First-principles data

Crystal	System	Theory	Remark	Result
amorphous InGaZnO4 (cooled at 270 K/ps)	Ga atom (neighbours O at 1.83, 1.83 and 1.84 Å; H at 1.64 Å; nearest metal Zn at 2.93 Å; 1.64 Å from the defect) at an O vacancy holding one H (charge +1; as H on metal; the missing O was bonded to 1 Ga and 3 Zn; nearest metals Ga at 1.8 Å, Zn at 2.1 Å, Zn at 2.3 Å, Zn at 2.8 Å and Zn at 2.9 Å)	r2SCAN ΔSCF	not checked against measurements; a learned potential made the glass; without the cell's charged background, about 0.2 eV higher per unit of positive charge	ΔBE(Ga 2p) relative to the Ga mean in the defect-free film -0.15 eV
initially bare Cu(111), after adsorbing 6.1 N per nm²	0.66 nm² cell	r2SCAN+rVV10	a rebuilt layer, which a real surface needn't reach	number of severed backbonds in the slab cell 14
AlN with 33.3% cation-site Dy doping in the layered-hexagonal (h-BN-type) phase, layers held planar	stress-free, one quasi-random Al32Dy16N48 cell	r2SCAN+rVV10	not checked against measurements	lattice parameter a 3.518 Å; unit-cell dimension along the c axis 4.582 Å
In-Ga-Zn oxide (amorphous, 3:1:1 metal atomic ratio)	O atom (bonded to 2 In and 1 Ga; 2.42 Å from the defect) at interstitial H (charge -1; as H on metal; nearest metals In at 1.8 Å, Zn at 1.9 Å, Ga at 2.7 Å, In at 2.9 Å and In at 3.3 Å)	HSE06 on r2SCAN geometries	such values missed their lab check; a learned potential made the glass; usually not the lowest form at this charge	¹⁷O NMR quadrupolar coupling parameter C_Q 5.63 MHz
diamond cubic silicon	F_i-V_Si, in its lowest form at each charge	DD-r2SCAN	-	minimum principal component of the elastic dipole tensor for q = 0 (positive = expansive) -16.0 eV; median of the three elastic dipole tensor eigenvalues for the defect with charge 0 (positive when the crystal tends to expand) 0.6 eV; largest principal value of the elastic dipole tensor in charge state 0 (positive for lattice expansion) 7.2 eV
Si4O5N2/Si(001) stack	Si atom (bonded to 1 O at 1.62 Å, 1 N at 1.84 Å and 2 Si at 2.36 to 2.41 Å; 2.3 Å from the defect's centre; 0.7 Å into the Si from the interface) at interstitial H (charge +1; at the interface) in a stack	PBEsol ΔSCF on HSE06 geometries	atoms' shifts narrowly missed their lab check; one small model of the interface; the frozen core made Si's shifts 12% too large in test molecules	Si 2p binding energy shift with respect to the average in the interior of defect-free silicon 2.07 eV; silicon 2p chemical shift excluding final-state screening, referred to the average photoemission line inside the Si without the defect 1.60 eV; final-state contribution to the Si 2p core-level shift relative to the mean line inside defect-free Si 0.47 eV
aqueous cleavage of the Si-O bond of Si(OH)3-OSi(OH)3 (a cluster model of SiO2) by water (helped by NH4⁺)	3 further explicit waters, etchant at 1 mol/L, associative path	r2SCAN-D4/SMD//B3LYP-D4	this method missed its lab check; the change with temperature is unreliable	per-bond log10 TST rate (rate in s⁻¹) for 1 M etchant at T = 80 °C 0.5
amorphous In2O3	72 In atoms, defect-free, quenched sample 2	DFT (r2SCAN)	not checked against measurements; a learned potential made the glass	mean initial-state In 1s BE shift of the 41 atoms with 5 O nearest neighbors (vs. the overall In mean) 0.07 eV; mean initial-state In 1s BE shift of the 28 atoms with 6 O nearest neighbors (vs. the overall In mean) -0.12 eV